First-principles data

Formula & Space group & System & Theory & Remark & Result \\
\hline
bixbyite Y2O3 & - & H_O & HSE06 & - & trap level E_t − E_v (0/1+) 4.91 eV; trap depth E_c − E_t (0/1+) 0.75 eV; trap depth E_c − E_t (1-/0) 0.74 eV \\
orthorhombic antiperovskite Sr3SiO & - & B_Si & HSE06 & - & trap level E_t − E_v (0/1+) 0.03 eV; trap depth E_c − E_t (0/1+) 0.68 eV; trap level E_t − E_v (1-/0) 0.33 eV; trap depth E_c − E_t (1-/0) 0.37 eV \\
sphalerite (ZnS) & - & V_S–Cl_S & HSE06 & the host may rearrange around Cl_S–v_S(0); the host may rearrange around Cl_S–v_S(-1) & trap level E_t − E_v (1-/0) 2.72 eV; trap depth E_c − E_t (1-/0) 0.65 eV \\
Rb2(OH)Br & P21/m & Rb_i & HSE06 & - & trap level E_t − E_v (0/1+) 4.87 eV; trap depth E_c − E_t (0/1+) 0.18 eV \\